First-principles data

We ran r²SCAN on intermetallic IrCo₃Ni (Cm, No. 8) and found that its bulk modulus is 235 GPa.
We ran GGA-PBEsol on lanthanum substituting for titanium in L12 Ir₃Ti (Pm3̄m, No. 221) (substitution level 1/8) and found that its substitution energy is 3.22 eV.
We ran GGA-PBEsol on W substituting for Zr in ZrAuIn (P63mc) (1 in 12) and found that its substitution energy is 3.37 eV.
When the (11-20) surface of BaPd2Ga (R-3m) (6.6 Å film) is calculated with HSEsol+SOC, the workfunction is 3.18 eV.
We ran HSE12 on zinc substituting for copper in calcium copper oxide (CaCu₂O₄) (I4₁/a, No. 88) (substitution level 1/8) and found that its computed largest gap near EF is 1.711 eV, its computed energy gap between occupied and unoccupied states is 1.711 eV, its net spin magnetisation per cell is 1 Bohr magnetons and its max. atomic spin moment ms is 0.203 Bohr magnetons.
When Fr2AsP2 (Fmmm) is calculated with GGA-PBEsol, the computed largest gap near EF is 0.538 eV and the computed energy gap between occupied and unoccupied states is 0.538 eV.
We ran GGA-PBEsol on the intermetallic Mg₂NiAg(110) surface (Fm3̄m, No. 225) (8.9 Å thick film) and found that its surface energy is 1.11 J/m².
We ran SevenNet-0 (machine-learned potential) on a neutral antimony-site vacancy in GaGe₂Sb (I4̄2d, No. 122) (32-atom supercell, referenced to the pure elements) and found that its formation energy E_f is 1.41 eV.
We ran r²SCAN on the intermetallic Pt₄NiAg(101) surface (P4/mmm, No. 123) (10.7 Å thick film) and found that its workfunction is 4.96 eV.
We ran HSE on a neutral nickel-site vacancy (6-fold site) in intermetallic CeNiZn (P6̄2m, No. 189) (27-atom supercell, referenced to the pure elements) (remark: doubtful: it includes the strain energy of another functional's geometry) and found that its formation energy E_f is 1.04 eV.
We ran MS0 on the intermetallic Y₃Cu₂(100) surface (Cmmm, No. 65) (6.6 Å thick film) and found that its DOS near EF (about ±0.2 eV) is 1.372 states/eV per atom.
We ran r2SCAN+D3(BJ) on Sr₂TeBr₂ (R3̄m, No. 166) and found that its heat of formation is -2.36 eV/atom.